Computed values

AuS4Ti2 (space group Fd-3m)
functional: r²SCAN
μ_Ti: 0.37 Bohr magnetons

Hf6MnTe2 (space group P-62m)
functional: r²SCAN
μ_Mn: 2.30 Bohr magnetons

AsBr12Pu7 (space group R-3)
functional: r2SCAN+U
μ_As: -0.15 Bohr magnetons

C28H16Cu2F8N2O10 (space group P-1)
functional: r2SCAN+rVV10
μ_N: 0.06 Bohr magnetons
μ_Cu: 0.68 Bohr magnetons

FeGeLaN (space group P4/nmm)
functional: r²SCAN
μ_Fe: 2.50 Bohr magnetons
μ_Ge: -0.04 Bohr magnetons
μ_N: -0.03 Bohr magnetons

CeIn2GaBr6 (space group P21/c)
functional: r2SCAN+U
μ_Ce: 1.01 Bohr magnetons

CoPY (space group I4_1md)
functional: r²SCAN
μ_Co: 0.71 Bohr magnetons

NiO6PtSb (space group P4_2nm)
functional: r2SCAN+U
μ_Ni: 1.75 Bohr magnetons
μ_Pt: 0.30 Bohr magnetons

ordered YMg0.5Zn0.5 (space group P4/mmm)
functional: r²SCAN
μ_Y: 0.05 Bohr magnetons

BaGa2Ni4 (space group P4_2/mnm)
functional: r²SCAN
μ_Ni: 0.35 Bohr magnetons

Cs2F12NbV3 (space group R-3m)
functional: r2SCAN+U
μ_Nb: 0.82 Bohr magnetons
μ_V: 2.12 Bohr magnetons

GaIr2Y5 (space group I4/mcm)
functional: r²SCAN
μ_Ga: 0.05 Bohr magnetons